Simulation summary

DFT (r2SCAN) gives Si-substituted α-Ga₂O₃ (R-3c) ([Si] = 1.3×10²¹ cm⁻³, 3.12% of Ga sites) (regularly spaced neutral dopants, constrained to the pristine r2SCAN cell, no SO coupling) (remark: the same calculation in HSE06 missed its lab check) a calculated doping-induced band gap change between the host-like band edges of -0.060 eV.
hybrid DFT (HSE06) predicts that Bi on In's site in zinc-blende InSb [F-43m] (remark: a further charge may be stable; a lower state may be missing; this method missed its lab check) has a highest stable charge state of 1 e.
DFT (r2SCAN) predicts that dissolved In in IrO2 [P42/mnm] (rich limits set by the pure elements or spontaneous vacancies, ignoring other compounds) (remark: this method missed its lab check) has an activation energy for Ir-vacancy-mediated diffusion at equilibrium under Ir-rich conditions, referenced to the most stable site of 8.68 eV and an equilibrium Ea for Ir-vacancy-assisted diffusion from the ground-state site, O-rich of 5.83 eV.
LAK on r2SCAN geometries predicts that a Ga atom (neighbours O at 1.81, 1.84, 1.89 and 1.96 Å; nearest metal Zn at 2.78 Å; 2.93 Å from the defect) at interstitial H (charge +1; as a hydroxyl; nearest metals Ga at 2.4 Å, Zn at 2.5 Å, Zn at 2.6 Å, Zn at 2.8 Å and Ga at 2.9 Å) in amorphous gallium-zinc oxide (1:2 Ga:Zn) (remark: such values missed their lab check; a learned potential made the glass; includes a lasting rearrangement of the glass) has a ⁷¹Ga NMR quadrupolar coupling parameter C_Q of 37.0 MHz and an EFG asymmetry parameter η of 0.21.